## BaFe<sub>2</sub>O<sub>6</sub> in P-31m
PBEsol results
remark: not the ground state
shear modulus (Hill average): 40.37 GPa
Young's modulus (Hill average): 107.5 GPa
elastic constant C11: 194.1 GPa
elastic constant C12: 90.72 GPa
elastic constant C13: 68.02 GPa
elastic constant C33: 138.6 GPa

## Hf<sub>3</sub>GeO<sub>8</sub> in Pmmm
r²SCAN+D3(BJ) results
lowest optical phonon at the zone centre (negative if imaginary): 57.28 cm⁻¹
mean electronic relative permittivity: 4.444
long-wavelength refractive index (mean over directions): 2.108

## TaRh<sub>2</sub>Ga in I4/mmm, lattice fixed to that of HfRh<sub>2</sub>Ga
PBEsol results
density of states within about 0.2 eV of the Fermi level: 0.689 states/eV per atom
mean Fermi velocity: 2.883 10⁵ m/s
Drude plasma energy (along c): 4.671 eV
resistivity times mean free path, ρλ (mean over directions): 14.99 10⁻¹⁶ Ω m²
resistivity times mean free path, ρλ (along c): 9.962 10⁻¹⁶ Ω m²

## IrPt<sub>5</sub> in P4/mmm
HSE06 results
volume: 15.0 Å³ per atom